First-principles data

KSbTe₂ [Fd3̄m] by r2SCAN+rVV10 => energy of formation -0.58 eV per atom